1. H interstitial in amorphous In-Sn-O (In:Sn = 5:1): r2SCAN (remark: a learned potential made the glass; the activation energy is too high, to judge by measurements on In-Ga-Zn oxides) standard deviation over samples of the long-range migration barrier from the deepest site (charge +1) 0.10 eV